Computed values

At the CHGNet 0.3.0 (machine-learned potential) level, ordered Ge0.75Si0.25 [#11] ((001) plane strained biaxially by +2%, remaining dimensions unchanged) shows a lowest optical phonon at the zone centre (negative if imaginary) of 31.64 cm⁻¹.

According to MACE-MPA-0 (machine-learned potential), SiTa2 [#140] has a volume of 16.2 Å³ per atom.